* Ba3SiO (Pm-3m): SevenNet-0 (machine-learned potential) volume 32.6 Å³ per atom
* CoNi3SiGe3 (Pm), +4.5% shear strain between [100] and [010]: DFT (PBEsol) mean distance to the nearest neighbour 2.293 Å, shortest distance from Co to its first shell of neighbours 2.286 Å, longest distance from Co to its first shell of neighbours 2.794 Å